{"compound": "Ge3N4", "space_group": "I-43d", "system": "neutral Ge interstitial, 28-atom cell, Ge-rich", "method": "MACE-MPA-0 (machine-learned potential)", "E_f [eV]": 6.9}
{"compound": "zinc-blende carborundum (110)", "system": "9.2 Å layer with hydrogen surface passivation", "method": "rSCAN", "E_vac − E_VBM [eV]": 5.4}
{"compound": "ordered Sc0.5Al0.5N (11-20)", "space_group": "#156", "system": "t_film = 10.0 Å", "method": "HSE", "E_vac − E_VBM [eV]": 4.9}
{"compound": "M'-yttrium orthotantalate", "space_group": "#13", "system": "Zr_Ta center, 1 in every 4 substituted", "method": "GGA-PBEsol", "a-axis lattice constant [Å]": 5.139, "b-axis lattice constant [Å]": 5.395, "length of lattice vector c [Å]": 5.285, "mean dopant-site bond length (CN = 6) [Å]": 2.118, "relative change in volume per atom [%]": 0.343}
{"compound": "Ni8Al4BiSb3", "space_group": "#8", "method": "LDA", "heat of formation [eV/atom]": -0.3}
{"compound": "Zn", "system": "(0001) film, about 7 Å thick, with Hg for the outermost Zn", "method": "GGA-PBE", "mean NN distance [Å]": 2.633, "separation of the outermost nuclei along the surface normal [Å]": 6.291, "nearest-neighbor distance between a substituted site and the rest of the film [Å]": 3.494}
{"compound": "RbF", "system": "(001) film, about 11 Å thick, with Ag for the outermost Rb", "method": "LDA", "EA [eV]": 5.1}
{"compound": "ordered Sn0.75Si0.25", "space_group": "#115", "method": "PET-MAD-S 1.6 (machine-learned potential)", "arithmetic mean of the Voigt and Reuss shear moduli [GPa]": 22.94, "aggregate Young's modulus Y (VRH) [GPa]": 59.21, "ΔH_mix from the Fd-3m end members Si and Sn [meV/atom]": 116.3, "isotropic Poisson ratio (VRH)": 0.290, "isotropic aggregate V_P [km s⁻¹]": 3.899, "transverse wave speed c_T in a polycrystalline solid [km s⁻¹]": 2.120}